First-principles data

Li4Mg4AsP3 (space group P-43m) by PBEsol+D3(BJ) (remark: doubtful: it includes the strain energy of another functional's geometry) => excess enthalpy over a mechanical mixture of F-43m LiMgP and F-43m LiMgAs 2.435 meV atom⁻¹